Q: What does PBEsol give for RuPS in P21/c?
A: The heat of formation is -0.71 eV atom⁻¹.